Simulation summary

DFT-r2SCAN gives Cu8SbAs3 [Amm2] a formation energy of 0.0 eV/atom.
PET-OMat-S (machine-learned potential) predicts that TaNb4C5 [P-6m2] has a formation energy of -0.2 eV/atom.
MACE-MPA-0 (machine-learned potential) predicts that Nb2W3C2N3 [P-6m2, #187] has a formation energy of -0.3 eV/atom.
PBE+D3(BJ) gives TiSnS4 [P3m1, #156] a formation energy of -0.9 eV/atom.
DFT-PBEsol predicts that Ta2ReMoP4 [Pmm2, #25] has a formation energy of -0.7 eV/atom.
rev-vdW-DF2 predicts that W3MoS2Se6 [P3m1] has a formation energy of -0.7 eV/atom.
DFT-PBEsol predicts that HfZr2WI12 [R-3m, #166] has a formation energy of -0.7 eV/atom.
MACE-MPA-0+D3(BJ) (machine-learned potential) predicts that Ba2ZrTiO6 [Amm2, #38] has a formation energy of -3.4 eV/atom.
Experiment gives TiC (Fm-3m) a formation enthalpy of -44.1 kcal/mol (298 K). MACE-MPA-0 (machine-learned potential) predicts that TiC [P63/mmc] has a formation energy of -0.4 eV/atom.
MACE-MPA-0 (machine-learned potential) gives WReS3Se [P3m1, #156] (remark: doubtful: it includes the strain energy of another functional's geometry) a formation energy of -0.5 eV/atom.
DFT-r2SCAN gives MgZnCo2F10 [C2] a formation energy of -2.6 eV/atom.
MACE-MPA-0 (machine-learned potential) predicts that WMoNi3Al7 [P312, #149] has a formation energy of -0.2 eV/atom.
DFT-PBEsol predicts that LaAgO3 [R-3c, #167] (started as R3c) has a formation energy of -1.8 eV/atom.
DFT-PBE predicts that ZrPt3Si3Ge [Pm, #6] has a formation energy of -0.5 eV/atom.
DFT (LDA) predicts that TaW4GeSi9 [I4mm, #107] (remark: doubtful: it includes the strain energy of another functional's geometry) has a formation energy of -0.4 eV/atom.
DFT-r2SCAN predicts that LaYN2 [P4/mmm, #123] has a formation energy of -1.7 eV/atom.